First-principles data

aqueous [ZrCl2(OH)2(H2O)2], distorted octahedral, singlet by ωB97M-V/SMD//B3LYP-D4 with no outer waters -> lowest Zr–Cl WBI 0.64, maximum Zr–Cl bond order (Wiberg) 0.76, lowest Zr–OH Wiberg bond index 0.91, largest Zr–O(hydroxo) Wiberg bond index 1.02, lowest Zr–OH2 Wiberg bond index 0.29, highest WBI among the Zr–H2O bonds 0.31
aqueous [ZrCl3(OH)(H2O)2], distorted octahedral, singlet by ωB97M-V/SMD//B3LYP-D4 with no outer waters -> lowest Zr–Cl WBI 0.73, maximum Zr–Cl bond order (Wiberg) 0.83, zirconium–hydroxo Wiberg bond order (WBO) 1.13, lowest Zr–OH2 Wiberg bond index 0.30, highest WBI among the Zr–H2O bonds 0.31